First-principles data

According to BEEF-vdW, a neutral Ta-on-W antisite (next to 3 Se and 3 Te) in TaW3Se5Te3 in Pm (24-atom cell) has a density of states within about 0.4 eV of the Fermi energy of 0.387 states/eV per atom.
At the DFT-r2SCAN level, the (110) surface of BaCuAs in I41md (6.2 Å film) shows an ionisation energy of 3.10 eV.
According to DFT-r2SCAN, a neutral vacancy on the bismuth sublattice in BiHfZr in I4mm (27-atom supercell, elemental reference states) has a ΔE_f of 3.16 eV.
According to DFT-r2SCAN, a neutral manganese-on-chromium antisite defect in Cr2MnO8Te in Cmmm (24-atom supercell, elemental reference states) (remark: not the ground state) has a ΔE_f of 0.79 eV.
At the r2SCAN+rVV10 level, Co2InY2 in C2/c shows a calculated electronic band gap of 0.00 eV.
At the DFT (LDA) level, a (10-10) slab of InSbSe2 in R-3m (9.6 Å thick) shows an ionisation energy of 4.55 eV.
At the DFT-r2SCAN level, a (100) thin film of Ga3Mg4Pt2 (around 14 Å in thickness, indices relative to the ordered structure's axes, outermost Mg exchanged for In) shows a density of states within about 0.2 eV of the Fermi energy of 0.256 states/eV per atom.
According to DFT-PBEsol, potassium-site strontium (6-fold site) in BK2NaP2 in C2/m (1/12 substitution) (remark: doubtful: the moment doesn't fit the electron count, so bands are partly filled on this k-mesh) has a total magnetization of the cell of 0.735 μB and a highest spin magnetic moment among all atomic sites of 0.038 μB.
According to DFT-r2SCAN, a (100) slab of La2Ni2Sn in P4/mbm (11.2 Å thick) has a density of states within about 0.2 eV of the Fermi energy of 0.604 states/eV per atom.
According to r2SCAN+D3(BJ), tellurium-site gallium in Se2Te in C2 (1/8 substitution) has a cell length a of 7.364 Å, a b of 4.277 Å, a unit-cell edge length c of 5.342 Å, a mean dopant-site bond length (CN = 2) of 2.458 Å and a lattice volume change on a per-atom basis of -3.444 %.
According to DFT-r2SCAN, a neutral vacancy on the manganese sublattice (next to 3 Ge, 10 Mn and 2 Si) in ordered Mn5Ge1.5Si1.5 in P-62m (32-site supercell) has a density of states within about 0.4 eV of the Fermi energy of 0.450 states/eV per atom, a spin polarization near the Fermi level of -25.03 %, a total magnetization of the cell of 54.65 μB and a highest spin magnetic moment among all atomic sites of 3.449 μB.
According to HSEsol, Ba5La3S8 in R-3m has a density of states within about 0.4 eV of the Fermi energy of 0.281 states/eV per atom.
At the r2SCAN+rVV10 level, a neutral vacancy on the cobalt sublattice (site 3 of 3) in Co5Ge in Cmmm (36-site supercell) shows a density of states within about 0.4 eV of the Fermi energy of 0.722 states/eV per atom, a spin polarization near the Fermi level of -55.01 %, a total magnetization of the cell of 49.6 μB and a highest spin magnetic moment among all atomic sites of 1.867 μB.
At the HISS level, MgSnZn in Cmc2_1 (remark: doubtful) shows a density of states within about 0.4 eV of the Fermi energy of 0.175 states/eV per atom.
According to DFT-r2SCAN, a (001) slab of VO (vanadium monoxide) in P4/nmm (13.4 Å thick) (remark: doubtful) has a work function φ of 2.90 eV.
According to LAK, a neutral vacancy on the arsenic sublattice (site 6 of 6) in As6Ga7Sb in Cm (42-site supercell) has a calculated energy of the lowest unoccupied state relative to the highest occupied state of 0.000 eV.
At the AM05 level, a neutral vacancy on the silicon sublattice (next to 3 Zn) in CuLa2Si2Zn in P-6m2 (24-atom supercell, elemental reference states) (remark: doubtful: it includes the strain energy of another functional's geometry) shows a ΔE_f of 2.47 eV.
According to DFT-r2SCAN, a neutral S vacancy (site 2 of 9) in a sheet of HfSn4S9Se (30-atom cell) has a calculated largest energy gap near the Fermi level of 0.517 eV and a calculated energy of the lowest unoccupied state relative to the highest occupied state of 0.517 eV.
According to DFT-r2SCAN, MnFe2Ni2 in R-3m has a calculated electronic band gap of 0.00 eV.
According to DFT-PBEsol, tungsten-site hafnium in C14 Fe2W (Hf doping level: 8.33%) (remark: doubtful: the average over energy may be far from the value at the Fermi level itself, and can even change the other way) has a density of states within about 0.4 eV of the Fermi energy of 1.198 states/eV per atom and a spin polarization near the Fermi level of 6.05 %.
At the PET-OMAD-S (machine-learned potential) level, a neutral vacancy on the sulfur sublattice (site 2 of 2) in Pb7S4Se3 in C2/m (42-atom supercell, elemental reference states) shows a ΔE_f of 2.08 eV.
According to DFT-PBEsol, Ca2GaIrO6 in C2/m has a density of states within about 0.4 eV of the Fermi energy of 0.474 states/eV per atom, a spin polarization near the Fermi level of -26.51 % and a highest spin magnetic moment among all atomic sites of 0.758 μB.
At the DFT-HSE06 level, Ag3AuCa2Ge2S8 in P2 shows a calculated electronic band gap of 1.69 eV.
At the DFT-r2SCAN level, Ag substituting for Cd in Cu2CdGeS3Se in Cm (1 in 4) shows a substitution energy E_sub of 1.19 eV.